First-principles data

| formula | symmetry | case | functional | remark | result |
|---|---|---|---|---|---|
| gas-phase dissociation InMe3(C2H4)⁺ → InMe2(C2H4)⁺ + CH3 | - | - | ωB97M-V//ωB97X-D3(BJ) | not checked against measurements | fragmentation energy at 0 K 0.44 eV |
| amorphous InGaZnO_x (In/Ga/Zn molar ratio 5/1/6) | - | In atom (neighbours O at 2.06, 2.11, 2.20 and 2.21 Å; nearest metal Zn at 3.02 Å; 1.96 Å from the defect) with the most spin in its sphere at an O vacancy (charge +1; the missing O was bonded to 1 In, 1 Ga and 2 Zn; nearest metals Ga at 1.9 Å, In at 2.0 Å, Zn at 2.0 Å, Zn at 2.8 Å and Zn at 2.9 Å) | r2SCAN meta-GGA | not checked against measurements; a learned potential made the glass; it may ionize in a larger cell; this method's Ga and In couplings were 30 to 70% too small in two measured radicals; the isotropic part lacks core polarization; this form is never the stable one in HSE06 | isotropic hyperfine constant A_iso of ¹¹⁵In 2236 MHz; principal value of A(¹¹⁵In) with the smallest magnitude 2156 MHz; ¹¹⁵In hyperfine coupling tensor principal component (intermediate in magnitude) 2158 MHz; ¹¹⁵In hyperfine interaction along the principal axis of strongest coupling 2395 MHz |
| moly disilicide (MoSi2) | I4/mmm | vanadium incorporated on the molybdenum sublattice | r2SCAN meta-GGA | - | relaxation volume V_rel calculated with a supercell of 225 lattice sites -2.5 Å³; separation between the defect atom and its nearest Si neighbour 2.56 angstrom; Q_Bader(V), defect atom 0.84 e |
| inward diffusion of S at the Rh(111) surface | - | 1.8 S atoms/nm², from its most stable site up to 2.15 Å deep to that 2.15 to 4.3 Å deep | RPBE on rescaled rev-vdW-DF2 geometries | not checked against measurements; a host atom moved far off its site; the saddle leads to a state with a displaced host atom | overall barrier height excluding zero-point energy 2.47 eV |
| clean β-Ga2O3(010) surface | - | reaction Ga(tfac)2* + Htfac(g) → Ga(tfac)3* + H* (on O) (tfac = trifluoroacetylacetonate) at a top Ga atom (originally bonded to 3 O), periodic surface cell, 1.37 nm² in area | RPBE//r2SCAN+rVV10 | not checked against measurements; a state may be metastable; crowded by its periodic images; the surface is metastable, as it has a lower form | energy change on ligand uptake 0.30 eV |
| NiZrH | Cmcm | r2SCAN-relaxed structure, a < c < b | LAK + Boltzmann transport with a constant mean free path | the same calculation in r2SCAN missed its lab check; so anisotropic that a polycrystal's value can lie far from the mean | Hall carrier concentration nH at 295 K (from the magnitude of the mean RH) 11.9 ×10²² cm⁻³; Hall mobility μH at 295 K per nanometer of mean free path 0.494 cm² V⁻¹ s⁻¹ |
| Pt in place of one Al atom in the top plane of the Al/Ir-terminated IrAl(110) surface | - | - | rev-vdW-DF2 | - | height h of Pt above the top atoms of the bare surface 0.06 angstrom; off-site displacement of Pt 0.06 angstrom; minimum Pt–Ir interatomic distance 2.70 angstrom; minimum Pt–Al interatomic distance 2.88 angstrom; net Bader charge of Pt -0.44 e; max. host atom displacement 0.13 angstrom |
| Hf0.5Zr0.5O2 in the polar orthorhombic Pca2_1 structure with Y replacing 6.25% and Ti replacing 3.12% of the cations, charge-balanced by vacancies on 1.56% of the O sites | - | cell and ions relaxed to zero stress, single Zr15Hf14Y2TiO63 SQS cell | HSE06 hybrid DFT | not checked against measurements | calculated E_gap (counting any defect levels) 4.46 eV |
| +2 charged peroxide defect (self-trapped holes) in amorphous indium gallium zinc oxide (In:Ga:Zn = 1:1:4) | - | localized within a few Å of a VBM O site, initial d(O–Zn) = 1.90, 2.00, 2.04, 2.05 Å | HSE06 (relaxed in HSE06) | a learned potential made the glass; not checked against measurements, and a related check on crystals missed; one site in one model; includes a lasting rearrangement of the glass | E_CBM - E(2+/0) 1.63 eV; E_CBM - E(2+/+) 1.23 eV; E(2+/0) - E_VBM 0.80 eV; E(2+/+) - E_VBM 1.21 eV |
| H interstitial in an amorphous In-Ga mixed oxide (In:Ga = 2:1 by moles of metal) | - | - | r2SCAN meta-GGA | a learned potential made the glass; not checked against measurements; the RPA puts such levels lower in energy; some of its traps are shallow in r2SCAN, and may ionise in a larger cell | transition energy E(+1/-1), standard deviation over sites 0.22 eV; SD of the (+1/-1) CTL over sites, with any downhill hop taken in both charge states 0.21 eV |
| wurtzite gallium(III) nitride | P6_3mc | boron-nitrogen pair (B_Ga–N_i), charge +1, spin 1, about Cs symmetry, nucleus: N with 1 N at 1.27 Å, 1 B at 1.61 Å and 1 Ga at 2.12 Å, part of the defect and with the most spin | HSE06 hybrid DFT | - | ¹⁴N isotropic hyperfine coupling constant 17.9 MHz; ¹⁴N anisotropic hyperfine constant b (A∥ = a + 2b) 13.8 MHz; ¹⁴N NQCC 0.79 MHz; nuclear quadrupole coupling asymmetry η 0.13; spin-up minus spin-down electron count in the atom's Voronoi cell 0.826 electrons; integrated s spin density inside the atomic PAW sphere 0.022 electrons |
| low-density non-crystalline InGaZnO4 (mass density 5.53 g/cm³) | - | O atom (bonded to 2 Ga and 1 Zn; 2.57 Å from the defect) at an O vacancy holding one H (charge -1; as H on metal; the missing O was bonded to 1 Ga and 2 Zn; nearest metals Ga at 1.8 Å, Zn at 2.1 Å, Zn at 2.6 Å, In at 2.9 Å and Ga at 3.1 Å) | HSE06 on r2SCAN geometries | such values missed their lab check; a learned potential made the glass; the structure isn't a minimum in HSE06; it may ionize in a larger cell; metals trap two of the electrons, and in HSE06 such forms are almost never as stable as charge +1; includes a lasting rearrangement of the glass | NQCC C_Q for ¹⁷O 4.47 MHz |
| anosovite-type tritantalum pentanitride | - | carbon incorporated on the tantalum sublattice (C_Ta), Wyckoff position 8f, coordinated by 6 N at 2.09 Å on average | DD-RSH-CAM | - | shortest C–N separation, defect charge +3 1.44 angstrom; C off-site displacement, q = +3 0.73 angstrom; shortest C–N separation, defect charge -1 1.37 angstrom; C off-site displacement, q = -1 1.11 angstrom |
| amorphous oxide of In and Zn in the atomic ratio 1:5 | - | metal with a share of the trapped electrons at interstitial H (charge -1; with two electrons trapped on metals) | LAK on r2SCAN geometries | such values missed their lab check; a learned potential made the glass; most sites may ionize in a larger cell; some sites include a lasting rearrangement of the glass; most sites are probably less stable than at charge +1 | average magnitude of C_Q(⁶⁷Zn) over 10 such Zn sites 18.3 MHz; 10-site minimum of the magnitude of C_Q = eQV_zz/h for Zn-67 where the atom in question is Zn 7.8 MHz; upper end of the range of ⁶⁷Zn C_Q magnitudes across 10 sites occupied by zinc 33.5 MHz; standard deviation (1σ) of the magnitude of the ⁶⁷Zn quadrupolar coupling constant C_Q over 10 Zn sites 8.4 MHz |
| α-cristobalite SiO2(101) with 4.9 single silanols per nm² | - | etch step (*O)3Si(OCH3) + HF(g) → (*O)3SiF + CH3OH(g) (HF replacing OCH3), 1.63 nm² cell | r2SCAN+rVV10 | - | HOMO level of the slab before the etch step (E_vac = 0) -7.68 eV; vacuum-aligned LUMO level of the starting slab -1.42 eV; change in the slab's outward dipole per simulation cell on going from the unreacted surface to the saddle point 0.20 e Å |
| gaseous SbCl2(NMe2)⁻ | - | doublet, anion of: dichloro(dimethylamido)antimony | ωB97X-D3(BJ) | - | sum of Hirshfeld atomic spin populations over the dimethylamido ligand 0.12 |